## ordered MoS$_{1.75}$Se$_{0.25}$ (Pm), arsenic-on-sulfur substitution (site 2 of 7), 14.3% As
PBE+D3(BJ) results
a-axis lattice constant: 5.494 Å
unit-cell edge length b: 3.175 Å
c-axis length: 12.09 Å
average distance from the dopant site to its 3 nearest neighbors: 2.539 Å
lattice volume change on a per-atom basis: -0.005 %

## ordered BeSe$_{0.75}$S$_{0.25}$ (P$\bar{4}$3m), bismuth-on-sulfur substitution, 1 in 4
GGA-PBE results
a-axis lattice constant: 5.164 Å
average distance from the dopant site to its 4 nearest neighbors: 2.456 Å
lattice volume change on a per-atom basis: 3.494 %

## SrNbO$_3$ (R$\bar{3}$m)
GGA-PBEsol results
a-axis lattice constant: 5.682 Å
c-axis length: 6.962 Å
density ρ: 5.848 g/cm^3
mean nearest-neighbour distance: 2.176 Å
average bond length from Sr to its 12 closest atoms: 2.841 Å

## Rh$_3$AgCu$_4$ (P3m1), manganese-on-copper substitution (next to 6 Cu and 6 Rh), 6.25% Mn
GGA-PBEsol results
a-axis lattice constant: 2.659 Å
c-axis length: 17.03 Å
average distance from the dopant site to its 12 nearest neighbors: 2.628 Å
lattice volume change on a per-atom basis: 0.184 %